Calculated properties

PBEsol ΔSCF on HSE06 geometries predicts that a Zn atom (bonded to 4 O at 1.90 to 2.16 Å and 1 Zn at 2.69 Å; 4.4 Å from the defect's centre; 4.4 Å into the amorphous InGaZn4O7 from the interface) at C on O's site with added H (charge +4; spin moment 1 μB; 1.6 Å into the amorphous InGaZn4O7 from the interface) in a stack of a-Al₂O₃-coated a-InGaZn₄O₇ (remark: atoms' shifts narrowly missed their lab check; one small model of the interface; includes a wider rearrangement of the stack; a lower structure may be missing) has a Zn 2p initial-state shift referenced to the same atom without the defect of 1.22 eV and a final-state relaxation contribution to the Zn 2p BE shift vs. the same atom with no defect of -0.14 eV.